Calculated properties

Calculations on the transition state of the gas-phase addition Mo((CH3)3CN)2Cl2 + H2 → MoH((CH3)3CNH)((CH3)3CN)Cl2 (singlet path) with ωB97X-D3(BJ) yield a d(H–H) of the breaking bond of 1.15 angstrom, a Mayer bond index of the cleaving H–H bond of 0.32, a r_Mo–H (forming bond) of 1.78 angstrom, a Mayer's bond order for the nascent molybdenum-hydrogen bond of 0.66, a r_H–N (forming bond) of 1.33 angstrom and a Mayer's bond order for the nascent hydrogen-nitrogen bond of 0.35.
With ωB97X-D3(BJ), we obtain for the reactant complex of the gas-phase protolysis SiH(N(CH3)2)3 + HCOOH → Si(N(CH3)2)3(OCHO) + H2 (singlet) a hydrogen–hydrogen distance for the bond formed by the reaction of 3.04 angstrom and a MBO(H–H) for the bond made in the reaction of 0.00.